According to r2SCAN+rVV10, ZB Al0.67Sc0.33N containing 2.08% calcium and 2.08% hafnium (cation basis) (fully relaxed Al30Sc16HfCaN48 supercell, one special quasi-random structure) has an effective coordination number (ECN) of Hf of 4.0, an average length of bonds to Hf of 2.040 Å, an effective coordination number (ECN) of N of 3.8 and an average length of bonds to N of 1.958 Å.
According to r2SCAN on r2SCAN+rVV10 geometries, the 180° (10-10) domain wall in wurtzite GaN containing a V_Ga–O_N defect complex (zigzag IDB*, defect charge -2 e, positions (0.333, 0.667, 0) and (-0.333, 0.333, 0) in fractions of the non-polar parent unit cell, 1 defect/99 Å² of domain wall, wall constrained to stay flat while moving) (remark: not checked against measurements) has an intrinsic domain-wall motion barrier (no defect) for the same wall area of 3.418 eV.
At the RPBE level, an S guest atom in an interstitial hole of the asymmetric 70° (10 -6 -4 1)/(8 -6 -2 -9) grain boundary of A3 (hcp) Ru (site 69 of 76, sorted from most to least stable with an ML potential, 0.99 solute atoms nm⁻²) (remark: not checked against measurements) shows a segregation energy E_seg, referenced to the lowest-energy site in bulk Ru (negative means segregation is favorable) of 0.10 eV.
According to r2SCAN meta-GGA, H on P's site in zinc-blende GaP (F-43m) (charge +2, H relaxed off the site) (remark: rough, as an atom is too loosely held to be harmonic) has a H–Ga stretching force constant for the nearest Ga among the neighbors of H and of its initial site of 7.7 eV/Å² and a H–Ga stretching force constant for the 2nd to 4th nearest Ga among the neighbors of H and of its initial site of -0.5 eV/Å².
At the r2SCAN+rVV10 on rescaled rev-vdW-DF2 geometries level, one magnesium atom incorporated on the titanium sublattice of C54-type TiSi2 at 1.0 Å below the silicon-terminated (111) face (shortest axis a, longest axis c) (remark: the same calculation in rev-vdW-DF2 missed its lab check on pure metals; the clean surface is partly reconstructed) shows a substitution energy of Mg for Ti relative to bulk Mg and bulk Ti of 1.84 eV and a solute segregation energy (zero at the corresponding site 4.7 Å deep, negative where this site is more stable) of -1.13 eV.
At the TASK level, a Si dangling bond (backed by three O) near the interface of SiO2 on Si(001) (model 3) (3.6 Å into the amorphous SiO2 from interface 2) (remark: one site in one model; shallow levels aren't counted) shows a stable defect charge state q from VBM to CBM of Si of 0.00 e.
At the rev-vdW-DF2 level, an ordered monolayer of the phosphonic acid C11H25O3P (R-PO(OH)2 → RPO3H* + H*, R = undecyl, H* on a surface anion) on bare monoclinic WO3(001) substrate (Γ = 1.84 molecules nm⁻², 1/cell) (remark: protons moved, so the layer isn't quite the equation's product) shows a number of gauche defects in the tails of 0 per cell, a mean number of adsorbate–substrate bonds of 1 per molecule and an adsorbate oxygen to surface tungsten bond length of 2.14 Å.
According to harmonic transition-state theory on r2SCAN+rVV10//rev-vdW-DF2, the reaction Ir(hfac)(CO)2* + O* → Ir(CF3C(O)CC(CF3)O)(CO)2* + OH* on Ir(211) (hfac: hexafluoroacetylacetonate) (remark: the same calculation in rev-vdW-DF2 missed its lab check on barriers) has a 200 °C forward rate constant per site at unit coverages, log10(k/s⁻¹) of -10.3, a 300 °C forward rate constant per site at unit coverages, log10(k/s⁻¹) of -6.2, a 400 °C forward rate constant per site at unit coverages, log10(k/s⁻¹) of -3.3 and a log10 of the backward rate constant in site⁻¹ s⁻¹ at 300 °C and unit coverages of -5.0.
At the r2SCAN+rVV10 level, antipolar orthorhombic (Pbca) ZrO2 with La on 12.5% of the cation sites and compensating vacancies on 3.12% of the O sites, with the dopants filling adjacent cation planes in turn, normal to the polar phase's b axis (stress-free, Zr28La4O62 cell) (remark: not checked against measurements) shows a smallest of the three pseudocubic lattice parameters of 5.121 Å, an intermediate pseudocubic lattice constant of 5.164 Å and a largest pseudocubic lattice parameter of 5.296 Å.
According to r2SCAN+SOC, Na5Sn2 (R-3m) (r²SCAN geometry) has a ρ₀λ product along a (constant mean free path approximation) of 31.4 ×10⁻¹⁶ Ω m², a ρλ along the c axis at constant λ of 50.1 ×10⁻¹⁶ Ω m² and a ρλ (constant λ, from direction-averaged σ) of 35.8 ×10⁻¹⁶ Ω m².
At the DD-RSH-CAM level, a tungsten interstitial (W_i) in ferroelectric LiTaO3 (R3c) (remark: a lower state may be missing; spin-orbit coupling matters here, and is left out; less sure for a partly filled d or f shell; the guest may have taken a host atom's site; this method missed its lab check) shows a (2+/+) level relative to the valence band maximum of 5.37 eV and a (2+/+) level's depth below the conduction band minimum of 1.26 eV.
At the HSE06-D3(BJ)//r2SCAN+rVV10 level, the reaction HfCp(OMe)3 → Hf(C5H5)(OMe)2* + OMe* (with one of the surface's OH pulled off it and onto the Hf; HfCp(OMe)3 = (cyclopentadienyl)trimethoxohafnium) on hydroxylated m-ZrO2(-111) surface (4.5 bridging OH/nm²) (cell footprint 1.33 nm²) (remark: r2SCAN+rVV10 missed its lab check on barriers) shows an energy of the transition state with respect to the separated reactants of -2.52 eV.